Simulation summary

We ran PBEsol+U on Na2Cu2(P2O7)F2 in No. 15 and found that its frequency of the most intense IR-active phonon is 1044 cm^-1, its intensity of the strongest IR band is 1393 km/mol, its summed IR intensity ΣI_IR is 7117 km/mol and its highest LO frequency of the IR-active modes is 1210 cm^-1. When Ag4CdSi2S7 in No. 9 is calculated with DFT-r2SCAN, the frequency of the most intense IR-active phonon is 429 cm^-1, the intensity of the strongest IR band is 727 km/mol, the summed IR intensity ΣI_IR is 4546 km/mol and the highest LO frequency of the IR-active modes is 577 cm^-1. We ran DFT-r2SCAN on Cd2Ru(CN)6 in No. 162 and found that its frequency of the most intense IR-active phonon is 2052 cm^-1, its intensity of the strongest IR band is 5077 km/mol, its summed IR intensity ΣI_IR is 10779 km/mol and its highest LO frequency of the IR-active modes is 2114 cm^-1. We ran DFT-r2SCAN on NaNbS2 in No. 194 and found that its frequency of the most intense IR-active phonon is 236 cm^-1, its intensity of the strongest IR band is 149 km/mol, its summed IR intensity ΣI_IR is 284 km/mol and its highest LO frequency of the IR-active modes is 417 cm^-1. When tetragonal Gd2Mo3O12 is calculated with r2SCAN and HSE06, the frequency of the most intense IR-active phonon is 848 cm^-1, the intensity of the strongest IR band is 4085 km/mol, the summed IR intensity ΣI_IR is 14672 km/mol and the highest LO frequency of the IR-active modes is 1003 cm^-1. We ran DFT-r2SCAN on Li2SeO4·H2O in P21 and found that its frequency of the most intense IR-active phonon is 3643 cm^-1, its intensity of the strongest IR band is 667 km/mol, its summed IR intensity ΣI_IR is 5019 km/mol and its highest LO frequency of the IR-active modes is 3676 cm^-1. We ran r2SCAN+rVV10 and r2SCAN on Bi3AsS6 in No. 36 and found that its frequency of the most intense IR-active phonon is 131 cm^-1, its intensity of the strongest IR band is 982 km/mol, its summed IR intensity ΣI_IR is 7621 km/mol and its highest LO frequency of the IR-active modes is 359 cm^-1. We ran DFT-r2SCAN on MgZnO2 in No. 26 and found that its frequency of the most intense IR-active phonon is 429 cm^-1, its intensity of the strongest IR band is 567 km/mol, its summed IR intensity ΣI_IR is 2003 km/mol and its highest LO frequency of the IR-active modes is 671 cm^-1.